First-principles data

| formula | space group | system | method | remark | (+3/+2) charge transition level above the VBM [eV] | (+3/+2) charge transition level below the CBM [eV] | (+2/+1) charge transition level above the VBM [eV] | (+2/+1) charge transition level below the CBM [eV] | (+1/0) charge transition level above the VBM [eV] | (+1/0) charge transition level below the CBM [eV] |
|---|---|---|---|---|---|---|---|---|---|---|
| TiBa₄Sb₄ | P4₂/nmc, #137 | Sbᵢ defect | r2SCAN+rVV10 with HSE06 band edges | further charges may be stable | 0.06 | 1.02 | 0.08 | 1.01 | 0.54 | 0.55 |